We ran DD-r²SCANH on KScIn$_{2}$Br$_{6}$ in R3, No. 146 (R3 ordering, 60% unlike pairs) (remark: doubtful: a label or description may not fit the structure that was computed) and found that its calculated bandgap energy is 4.23 eV.